Simulation summary

Ni + Ta system (two neutral atoms in free space), lowest-energy state found, zero impact parameter, as a function of c.m. collision energy by scalar-relativistic r2SCAN (remark: not checked against measurements) -> turning-point distance for a collision energy of 300 eV 0.847 Å, turning-point distance for a collision energy of 1000 eV 0.643 Å, turning-point distance for a collision energy of 3000 eV 0.4691 Å
clean InN(11-20) surface, reaction Si (adatom) + In (top layer) → Si (top layer) + In (adatom) (incorporation of an adatom), 1.40 nm² surface cell by r2SCAN+rVV10 (remark: includes a rearrangement of the surface) -> bond length averaged over the top-layer Si atom's bonds to the host lattice 1.68 Å
O-vacancy defect near the interface of an amorphous Al₂O₃ film on amorphous InGa₃Zn₂O₈, 1.3 Å into the amorphous Al2O3 from interface 2, total charge +2, reaction: H in the O vacancy + H on a nearby anion → the vacancy + H2 by r2SCAN meta-GGA (remark: one path at one site in one model; the reactants have a lower arrangement; not checked against measurements) -> energy barrier from the initial state to the transition state 0.74 eV, energy of reaction (final minus initial state) 0.33 eV
surface reaction NbI₅_ads + H_ads → NbI₄_ads + HI_ads on Si-terminated NbSi₂(10-12) by harmonic transition-state theory on optB88-vdW//rev-vdW-DF2 (remark: the same calculation in rev-vdW-DF2 missed its lab check on barriers; further bonds break past the saddle) -> log10 k_fwd (s⁻¹ per site, unit coverages) at 200 °C -0.9, log10 k_fwd (s⁻¹ per site, unit coverages) at 300 °C 1.6, log10 k_fwd (s⁻¹ per site, unit coverages) at 400 °C 3.3
a-In–Ga–Zn–O with cation ratio In:Ga:Zn = 1:3:2, O atom (bonded to 1 In and 2 Ga; 2.45 Å from the defect) at an O vacancy holding two H (charge +2; as one H on metal and a hydroxyl; the missing O was bonded to 2 In and 1 Ga; nearest metals Ga at 1.9 Å, In at 2.1 Å, In at 2.2 Å, Ga at 3.2 Å and Ga at 3.2 Å) by LAK on r2SCAN geometries (remark: such values missed their lab check; a learned potential made the glass) -> ¹⁷O quadrupolar coupling constant C_Q 5.37 MHz
Pca2_1 HfO₂:(La,Gd) with 3.12% La and 3.12% Gd on the cation sublattice and 1.56% charge-compensating V_O on the O sublattice, σ = 0, Hf₃₀LaGdO₆₃ SQS (one configuration), homogeneous P reversal through P4_2/nmc by HSE06 on r2SCAN+rVV10 geometries (remark: the tetragonal structure is distorted; 4f levels left out) -> calculated energy gap (at the transition state) 5.5 eV
bare Mo(110), benzoic acid adsorbed, 1.12 nm² cell by r2SCAN+rVV10 -> adsorption-induced dipole moment per cell, positive if its positive end points away from the surface 0.45 e Å, ΔΦ -0.78 eV, zero-point energy (ZPE) contribution to the adsorption energy -0.14 eV, harmonic ΔS of adsorption at 250 °C and 1 bar -226 J/(mol K)
α-cristobalite SiO₂(101) slab terminated by 4.9 single Si–OH groups per nm² of surface, etch step (*O)2(*S)SiF + HCl(g) → (*O)2SiClF + *SH (HCl breaking the Si-S back bond; S in place of one of the site's O neighbours), 1.63 nm² surface cell by r2SCAN+rVV10 -> Si-Cl distance at the transition state (a bond that the reaction forms) 2.72 Å, S-H distance at the transition state (a bond that the reaction forms) 1.38 Å, scissile Cl–H bond length in the transition structure 2.17 Å, scissile Si–S bond length in the transition structure 2.21 Å
the reaction Si2H6* → SiH3SiH2* + H* on Si-terminated MnP-type RhSi(011) (axes b < a < c) by harmonic transition-state theory on r2SCAN+rVV10//rev-vdW-DF2 (remark: the same calculation in rev-vdW-DF2 missed its lab check on barriers; no saddle, as the path falls straight to the products) -> log10 of the forward rate coefficient in s⁻¹ at 200 °C 11.6, log10 of the forward rate coefficient in s⁻¹ at 300 °C 11.9, log10 of the forward rate coefficient in s⁻¹ at 400 °C 12.1, log10 of the reactive uptake coefficient per gas-surface collision at T = 300 °C 0.0
baddeleyite (ZrO₂), Cl_O, charge +2, spin 1/2, on the O site with 3 Zr at a mean 2.09 Å, about C1 symmetry, nucleus: Zr with 7 O at 2.05 to 2.31 Å, 2.15 Å from the atom with the most spin by DD-PBE0 on HSE06 geometries (remark: this charge is never the stable one; the isotropic part is numerically unsure by about 3 MHz; the isotropic part lacks core polarization) -> isotropic hyperfine parameter a for zirconium-91 10.1 MHz
gaseous CClI3, name: chlorotriiodomethane by binary-encounter-Bethe (BEB) theory on Hartree-Fock orbitals with an ωB97M-V threshold (remark: not checked against measurements) -> total ionization cross section at an incident electron energy of 70 eV 19.6 Å², total ionization cross section at an incident electron energy of 100 eV 18.1 Å², total ionization cross section at an incident electron energy of 200 eV 13.4 Å², total ionization cross section at an incident electron energy of 500 eV 7.41 Å², total ionization cross section at an incident electron energy of 1000 eV 4.39 Å²
SnO₂ (P42/mnm) doped on the O site at an atomic ratio H/(H+O) of 3.12% (1.7×10²¹ cm⁻³), neutral dopants arranged periodically, fixed undoped r2SCAN cell, without spin-orbit interaction by TASK on r2SCAN geometries (remark: not checked against measurements; the Fermi level is uncertain) -> EF − E_CBM 0.983 eV
the gas-phase reaction Al(CH3)3 + SiCl(OSiH3)3 → Al(CH3)2Cl + Si(CH3)(OSiH3)3, second reactant: a molecular model of a chloride; surface modeled: silica by ωB97X-D3(BJ) -> reacting Al-C bond length in reactant 1 1.96 Å, Mayer bond order in reactant 1 of the Al–C bond involved in the reaction 1.05, Hirshfeld atomic charge on aluminum in reactant 1 0.59 e, d(Si–Cl) of the reacting bond in the second reactant 2.06 Å, Si-Cl Mayer BO (reacting bond, reactant 2) 1.12, Hirshfeld charge q(Si) at the reaction centre of the second reactant 0.57 e
cyclo[C(CH3)(SiCl)CHCHCHCH] adsorbed on Sc/Si-terminated ScSi(010) (axes c < a < b) by RPBE//rev-vdW-DF2 (remark: the same calculation in rev-vdW-DF2 missed its lab check; some starts fell apart, so it may be short-lived) -> formation energy relative to CH₄(g), SiH₄(g), HCl(g) and H₂(g) 7.72 eV
organosilicate glass (SiCOH) with CH2 as a quarter of its bridges (modelled as Si32C16O48H32), reaction Si-C + HF → Si-F + H-C of one molecule with one Si-C bond, at the bond with the lowest transition state found by PBE0-D3(BJ) on r2SCAN+rVV10 geometries (remark: barely checked against measurements; the glass is a bond-switching model; probably about 0.2 eV too low, to judge by coupled cluster on molecules) -> reaction barrier measured from the molecule's most stable state beside the bond 1.68 eV
aqueous-phase reaction [HfF(OH)(H₂O)₅]²⁺ + HF → [HfF₂(H₂O)₆]²⁺ by ωB97M-V/C-PCM//B3LYP-D4 with no outer waters (remark: not checked against measurements, and ωB97M-V/SMD's mean absolute error on binding constants is 8.1 log units) -> log K at 25 °C 9.6
amorphous Ga-Zn oxide (Ga:Zn = 2:1), Zn atom (bonded to 4 O; 3.95 Å from the defect) at interstitial H (charge -1; as H on metal; nearest metals Zn at 1.6 Å, Zn at 1.7 Å, Zn at 2.4 Å, Zn at 2.8 Å and Ga at 3.5 Å) by r2SCAN meta-GGA (remark: not checked against measurements; a learned potential made the glass; usually not the lowest form at this charge; includes a lasting rearrangement of the glass; without the cell's charged background, about 0.2 eV higher per unit of positive charge; with the core hole its sign may differ) -> initial-state Zn 1s core-level binding energy shift relative to the Zn average in the defect-free film -0.02 eV, Zn 1s binding energy shift in the initial-state approximation, relative to the same atom without the defect 0.08 eV
monoclinic (P21/c) Hf0.5Zr0.5O2 with Y on 12.5% of the cation sites, Ce on 6.25% of the cation sites and compensating vacancies on 3.12% of the O sites, stress-free, one quasi-random Hf13Zr13Y4Ce2O62 cell by DFT (PBEsol) (remark: the monoclinic phase is strongly distorted) -> mean static relative permittivity at constant strain 19.9, minimum principal static dielectric constant (clamped, constant strain) 18.3, intermediate principal static dielectric constant at constant strain 19.5, maximum principal static dielectric constant, strain-clamped 22.0
TaSi₂ in P6₂22, No. 180, W diffusion by exchange with a vacancy, substituting for Ta, as a complex with a vacant Ta site by PBEsol on r2SCAN geometries (remark: the same calculation in r2SCAN missed its lab check; a lower path may be missing) -> activation energy of diffusion at a fixed vacancy concentration 5.60 eV
a-In–Ga–Zn–O with cation ratio In:Ga:Zn = 3:1:1, In atom (with a share of the trapped electrons; neighbours O at 2.21, 2.27, 2.40 and 2.50 Å; nearest metal Zn at 2.63 Å; 2.54 Å from the defect) at interstitial H (charge -1; as a hydroxyl; nearest metals In at 2.5 Å, Zn at 2.7 Å, In at 2.7 Å, In at 2.8 Å and Zn at 3.1 Å) by r2SCAN meta-GGA (remark: a learned potential made the glass; it may ionize in a larger cell; metals trap two of the electrons, and in HSE06 such forms are almost never as stable as charge +1) -> change in s-orbital occupation in the atomic sphere relative to the same atom in the defect-free structure 0.24
rutile-structured TiO₂ with Ta-for-Ti and N-for-O substitutions (1 and 1, respectively, per 8-f.u. supercell), minimum-energy arrangement among those tried, cell and ions relaxed to zero stress, Cm, a ≤ b along the undistorted rutile axes, single-domain state, fixed cell, 0 K by DFT (PBEsol) (remark: the same calculation in r2SCAN+rVV10 missed its lab check; the cell is polar, so this may be a frozen ferroelectric's response; undoped rutile TiO2 comes out much too soft) -> mean zero-frequency dielectric permittivity ε(0) 191, static dielectric constant along a 168, b-axis static dielectric constant 168, static dielectric constant along c 236
amorphous WO3 with 4.1 OH per nm² (a model of tungsten's native oxide) versus amorphous SiO2 with 4.1 OH per nm², initial uptake of MoCl5 after the inhibitor (dimethylamino)trimethylsilane (100 Pa; a layer with a one-molecule gap in each cell wherever it stays), precursor at 10 Pa by transition-state theory on rev-vdW-DF2//r2SCAN+rVV10 (no better than guessing on published processes) (remark: this method missed its lab check on sticking probabilities; first steps on ideal surfaces, not a film's selectivity; one patch of a glass that a learned potential made; the limits are for a further step that takes 1 s or no time; the slab has a lower form; this approach missed its lab check on selectivity; uptake on oxidised W is rough) -> lower bound on log₁₀(r_W,ox/r_SiO₂) for oxidized W at 250 °C -2.5, upper limit of the common logarithm of the ratio of the uptake rate on oxidized tungsten to that on SiO₂ at 250 °C 6.8
pristine (101) facet of anatase TiO₂, reaction Ti(Me2amd)* + H(Me2amd)(g) → Ti(Me2amd)2* + H* (on O) (Me2amd = N,N'-dimethylacetamidinate) at a top Ti atom (originally bonded to 5 O), 1.55 nm² surface cell by rev-vdW-DF2//r2SCAN+rVV10 (remark: not checked against measurements; a state may be metastable) -> energy of reaction for ligand uptake -0.36 eV
12.3 S/nm² at the interface of two hcp Ru(0001) crystals, listed in order from bottom to top, close-packed rows aligned in plane by PBEsol + Landauer transport (remark: the same calculation in r2SCAN missed its lab check on sharp joins of pure metals; an idealized interface) -> area-normalized resistance 0.837 fΩ m², mean reflection coefficient for electrons 58.6 %, areal Landauer conductance 0.6999 ×10¹⁵ S/m²